Crystal & Space group & System & Theory & Remark & Result \\
\hline
WRu2Si (tungsten ruthenium silicide) & - & (110) slab, ~8 Å thick, indexed on the ordered crystal's axes, outermost Ru replaced by Ni & r2SCAN & doubtful & DOS within ~0.2 eV of EF 0.560 states/eV per atom \\
TiCo4Ge6 (titanium cobalt germanide) & - & (100) slab, ~9 Å thick, indexed on the ordered crystal's axes, outermost Co replaced by Pd & PBEsol & - & DOS within ~0.2 eV of EF 0.661 states/eV per atom \\
(100) tetragonal intermetallic Mn2Ga5 surface & P4/mbm, No. 127 & film 8.7 angstroms in thickness & PBEsol & - & DOS within ~0.2 eV of EF 0.476 states/eV per atom; spin polarisation in the vicinity of the Fermi level -29.22 %; largest on-site spin moment 2.850 μ_B \\
tetragonal HfTaGe (hafnium tantalum germanide) & I4/mmm, No. 139 & - & PBEsol & - & DOS within ~0.2 eV of EF 0.425 states/eV per atom; Voigt–Reuss–Hill shear modulus 68.92 GPa; Young's modulus (Voigt–Reuss–Hill average) 182.0 GPa; elastic stiffness coefficient c11 214.9 GPa; elastic stiffness coefficient c12 184.8 GPa; elastic stiffness coefficient c13 96.57 GPa \\
(100) monoclinic Pd8SbP2 surface & C2/m, No. 12 & film 10.6 angstroms in thickness & HSEsol & doubtful & DOS within ~0.2 eV of EF 0.256 states/eV per atom \\
(001) tetragonal intermetallic CoSn4 surface & I4_1/acd, No. 142 & film 17.3 angstroms in thickness & r2SCAN & doubtful & DOS within ~0.2 eV of EF 0.519 states/eV per atom \\
monoclinic TiWNi2Si2 (titanium tungsten nickel silicide) & P2_1/m, No. 11 & (010)-oriented surface, film 5.4 angstroms in thickness & HISS & - & DOS within ~0.2 eV of EF 0.318 states/eV per atom \\
Fe2Ir3Zn & P4/mmm & - & LDA & - & DOS within ~0.2 eV of EF 0.946 states/eV per atom; spin polarisation in the vicinity of the Fermi level 2.46 %; largest on-site spin moment 1.642 μ_B \\
(11-20) rhombohedral intermetallic MgNi2In4 surface & R-3m, No. 166 & film 10.7 angstroms in thickness & PBEsol & - & DOS within ~0.2 eV of EF 0.521 states/eV per atom \\
MoAs2 & C2/m & (010) surface, 9.8 Å film & r2SCAN & - & DOS within ~0.2 eV of EF 0.514 states/eV per atom \\
BaSrPt & P3m1 & - & HSE03 & - & DOS within ~0.2 eV of EF 0.381 states/eV per atom \\
intermetallic MgTiAu4 & - & (010) slab, ~9 Å slab cut parallel to the {001} planes of the tetragonal parent structure & vdW-DF3-opt2 & - & DOS within ~0.2 eV of EF 0.831 states/eV per atom \\
CuCoS2 (copper cobalt sulfide) & - & (11-20) slab, ~12 Å thick, indexed on the ordered crystal's axes, outermost Co replaced by Cd & r2SCAN & - & DOS within ~0.2 eV of EF 0.475 states/eV per atom \\
hexagonal intermetallic CaPtGa & P-6m2, No. 187 & - & optB86b-vdW & - & DOS within ~0.2 eV of EF 0.574 states/eV per atom; mean carrier speed at the Fermi energy 6.224 10⁵ m/s \\
(110) tetragonal intermetallic MgIr4 surface & I4/m, No. 87 & film 8.6 angstroms in thickness & r2SCAN & - & DOS within ~0.2 eV of EF 0.890 states/eV per atom \\
Mn2Fe3 & C2/m & (100) surface, 5.7 Å film & LDA & - & DOS within ~0.2 eV of EF 1.446 states/eV per atom; spin polarisation in the vicinity of the Fermi level 22.73 %; largest on-site spin moment 2.934 μ_B \\
monoclinic La3Au2Si4 (lanthanum gold silicide) & C2/m, No. 12 & (010)-oriented surface, film 8.5 angstroms in thickness & PBEsol & - & DOS within ~0.2 eV of EF 0.560 states/eV per atom \\
CaAuZn2 & Cmcm & (001) surface, 10.2 Å film & PBEsol & doubtful & DOS within ~0.2 eV of EF 0.486 states/eV per atom \\
(110) monoclinic intermetallic IrCo7Ni2 surface & C2/m, No. 12 & film 9.8 angstroms in thickness & HISS & - & DOS within ~0.2 eV of EF 0.129 states/eV per atom; spin polarisation in the vicinity of the Fermi level 57.91 %; largest on-site spin moment 2.393 μ_B \\
(110) tetragonal intermetallic Ti2WAl surface & P4/mmm, No. 123 & film 4.6 angstroms in thickness & optB88-vdW & - & DOS within ~0.2 eV of EF 1.239 states/eV per atom \\
(110) cubic intermetallic TiW3 surface & Fm-3m, No. 225 & film 8.9 angstroms in thickness & r2SCAN & - & DOS within ~0.2 eV of EF 0.877 states/eV per atom \\
(110) monoclinic intermetallic Ca3Pd4Bi2 surface & C2/m, No. 12 & film 8.4 angstroms in thickness & EV93 & - & DOS within ~0.2 eV of EF 0.469 states/eV per atom \\
(0001) trigonal intermetallic Ti6Ta2Mo surface & P-3, No. 147 & film 5.6 angstroms in thickness & r2SCAN & doubtful: the cells may differ in a second way, such as a distortion that only some of them made, so their differences needn't come from the stated change & DOS within ~0.2 eV of EF 1.600 states/eV per atom \\
(11-20) trigonal intermetallic CoAu2AgIn surface & P3m1, No. 156 & film 4.3 angstroms in thickness & r2SCAN & - & DOS within ~0.2 eV of EF 0.391 states/eV per atom; spin polarisation in the vicinity of the Fermi level -27.52 %; largest on-site spin moment 1.950 μ_B \\